DFT results

monoclinic hafnia (P2$_1$/c), phosphorus atom occupying an oxygen lattice site ($\mathrm{P_{O}}$), charge 0, spin 1/2, on the O site with 3 Hf at a mean 2.08 Å, about C1 symmetry, nucleus: O with 3 Hf at 2.02 to 2.25 Å, 2.63 Å from the atom with the most spin / r2SCAN on HSE06 geometries (remark: this charge is never the stable one; in a test radical the isotropic part was over 25% off the all-electron value) / Fermi contact hyperfine coupling a$_{iso}$ of ¹⁷O: -19.5 MHz / ¹⁷O dipolar hyperfine coupling T (A∥ = a$_{iso}$ + 2T): -10.3 MHz
α-quartz silica, zirconium–hydrogen complex ($\mathrm{Zr_{Si}}$–$\mathrm{H_{i}}$), charge 0, spin 1/2, about C1 symmetry, nucleus: O with 2 Si at 1.61 to 1.62 Å, 3.47 Å from the atom with the most spin / r2SCAN on HSE06 geometries (remark: this charge is never the stable one; in a test radical the isotropic part was over 25% off the all-electron value) / Fermi contact hyperfine coupling a$_{iso}$ of ¹⁷O: -55.9 MHz / ¹⁷O dipolar hyperfine coupling T (A∥ = a$_{iso}$ + 2T): -2.39 MHz